Computed values

Q: What does rev-vdW-DF2 give for (CH3)2NNH2 adsorbed on Ru(0001) precovered with 11.8 F per nm² (1.02 nm² cell) (remark: this method missed its lab check on clean surfaces)?
A: The chemisorption or physisorption energy (negative if bound) is -2.20 eV and the E_ads − E_ads(clean surface), positive if weaker is -0.40 eV.

Q: What does rev-vdW-DF2 give for Mo(acac)3 adsorbed on Zn-precovered Mo(110) (14.3 Zn/nm²) (1.75 nm² cell, acac: acetylacetonate) (remark: this method missed its lab check on clean surfaces)?
A: The chemisorption or physisorption energy (negative if bound) is -0.64 eV.